* BaFeF4 (space group Cmc2_1): PBE+U formation energy -3.41 eV per atom
* Cd3Mg3S5Se (space group Cm): PET-OMat-S (machine-learned potential) formation energy -1.01 eV per atom
* Zr3TiO8 (space group C222): GGA-PBE (remark: doubtful) formation energy -3.34 eV per atom
* ZnSn2GeO4 (space group Cm): SevenNet-l3i5 (machine-learned potential) formation energy -1.19 eV per atom
* Ga3PAs2 (space group Imm2): GGA-PBE formation energy -0.37 eV per atom
* Hf2Zr2NbN5 (space group Cm): PET-OMat-S (machine-learned potential) formation energy -1.66 eV per atom
* FeMn2Sn (space group Fm-3m): GGA-PBE formation energy 0.11 eV per atom
* Ru2Co (space group C2/c): GGA-PBE (remark: doubtful: it includes the strain energy of another functional's geometry) formation energy 0.11 eV per atom
* Ag2CdHgAs2S6 (space group P1): DFT-LDA formation energy -0.30 eV per atom
* KLaHf2O6 (space group P4/mmm): GGA-PBEsol formation energy -3.40 eV per atom
* CaSrTi2O6 (space group Amm2): GGA-PBEsol (remark: doubtful: it includes the strain energy of another functional's geometry) formation energy -3.20 eV per atom
* Mg2MoC2F (space group P-6m2): PET-MAD-S 1.6 (machine-learned potential) formation energy -0.84 eV per atom
* BeCd2 (space group Amm2): GGA-PBE formation energy 0.28 eV per atom
* SrCoSO2 (space group P4/mmm): GGA-PBEsol (remark: doubtful: it includes the strain energy of another functional's geometry) formation energy -1.22 eV per atom
* Cs2Ni4O7 (space group P-31m): PBE+U formation energy -0.94 eV per atom
* LiScTa (space group P6_3/mmc): r2SCAN meta-GGA formation energy 0.42 eV per atom
* GeSiO4 (space group Cmmm): BLYP formation energy -2.09 eV per atom
* MgGd2Pt9 (space group R3m): PBE+U formation energy -0.78 eV per atom
* NiFe (space group R-3m): GGA-PBE formation energy 0.00 eV per atom
* Ho2Co5B4 (space group C2/m): GGA-PBE formation energy -0.43 eV per atom
* TaCrN2 (space group Imm2): r2SCAN meta-GGA formation energy -0.88 eV per atom
* InAlSb2 (space group P3m1): GGA-PBE formation energy -0.12 eV per atom
* Ca2VGe2O8 (space group P4bm): PBE+U formation energy -2.58 eV per atom
* Ca2WVO6 (space group P2_1/c): PBE+U formation energy -2.84 eV per atom